Crystal & Space group & Case & Functional & Remark & Result \\
\hline
clean Ge(100)-p(2×2) buckled-dimer surface after addition of 1.6 O atoms per nm² & - & recoil ejection of O from the surface, kick along the outward normal to the O atom, which has 2 O-Ge bonds to the surface and lies 0.10 Å below the highest atom, 1.28 nm² cell at 0 K, one trajectory after a recoil of 7.325 eV & r²SCAN molecular dynamics & - & displacement of O along the outward surface normal after 5.93 fs 0.54 Å; displacement of O along the outward surface normal after 13.09 fs 1.06 Å; displacement of O along the outward surface normal after 22.77 fs 1.57 Å; displacement of O along the outward surface normal after 34.34 fs 2.06 Å; displacement of O along the outward surface normal after 47.28 fs 2.54 Å; displacement of O along the outward surface normal after 63.71 fs 3.07 Å \\
protonolysis reaction SiH3N(CH3)2(g) + CH3C(O)OH(g) → SiH3OC(CH3)(O)(g) + HN(CH3)2(g) & - & - & ωB97M-V//ωB97X-D3(BJ) & - & quantum tunnelling correction factor at 100 °C from the Eckart model for the highest transition state 1; quantum tunnelling correction factor at 200 °C from the Eckart model for the highest transition state 1; quantum tunnelling correction factor at 300 °C from the Eckart model for the highest transition state 1; quantum tunnelling correction factor at 400 °C from the Eckart model for the highest transition state 1 \\
hydroxylated rutile SnO2(110), with 4.7 terminal OH and 4.7 bridging OH per nm² & - & ordered monolayer of the aminosilane C14H16F17NSi (O-H* + R-SiMe2(NMe2) → O-SiMe2R* + HNMe2, R = 1H,1H,2H,2H-perfluorodecyl), 3.11 molecules per nm², 2 per cell & r²SCAN+rVV10 on rev-vdW-DF2 geometries & not checked against measurements; sensitive to the slab's thickness & reaction energy per molecule relative to the uncoated surface and gas-phase molecules (negative = favorable) -1.08 eV \\
wurtzite gallium nitride & P6_3mc, hexagonal & Pt incorporated on the Ga sublattice, charge +2, spin 1/2, about Cs symmetry, nucleus: Ga with 4 N at 1.92 to 2.01 Å, 3.21 Å from the atom with the most spin, mean of 4 alike & DD-PBE0 on HSE06 geometries & - & ⁶⁹Ga nuclear quadrupole coupling eQV_zz/h 25.9 MHz; integrated spin magnetization in the atom's Voronoi volume -0.001 electrons \\
BN & F-43m & Be on B's site next to a vacancy of N, charge -1, spin 1/2, about Cs symmetry, nucleus: B with 3 N at 1.54 to 1.62 Å, 2.67 Å from the atom with the most spin, mean of 2 alike & HSE06 & in a test radical the isotropic part was over 25% off the all-electron value & A(¹¹B) principal value (smallest in magnitude) 60.8 MHz; principal ¹¹B hyperfine coupling constant with the second-largest absolute value 61.8 MHz; ¹¹B principal hyperfine component Azz (largest in magnitude) 82.6 MHz; core-polarization contribution to the ¹¹B isotropic hyperfine coupling constant -6.30 MHz \\
the reaction N2O* → N2* + O* on Ru(0001) precovered with 3.1 Me-amd per nm² & - & 1.59 nm² cell, Me-amd: N,N'-dimethylacetamidinate & RPBE//rev-vdW-DF2 & the saddle has no imaginary mode on a rigid slab; the saddle is mainly another motion than the bond's breaking; the reactant is unbound in this method, so this means little & transition-state energy relative to the adsorbed reactant 0.00 eV \\
TiI4 adsorbed on the Al-terminated (110) face of Al3Ti after preadsorption of 5.7 C2H5 species per nm² & - & 1.4 nm² cell & RPBE//rev-vdW-DF2 & the same calculation in rev-vdW-DF2 missed its lab check on clean surfaces; it binds differently on the clean surface & adsorption energy difference from the bare surface (positive if weaker) 1.35 eV \\
C & Fd-3m & Te on C's site, charge +1, 1 unpaired electron, no free-carrier scattering, 1e20 defects/cm³ & r²SCAN + T-matrix and Boltzmann transport & this method missed its lab check on dopants that give free carriers; leaves out scattering by the defect's spin or reorientation & lattice thermal conductivity κL at room temperature in the mass-only approximation for defect scattering 520 W/m-K; lattice thermal conductivity at room temperature with defect scattering from force-constant changes only 493 W/m-K \\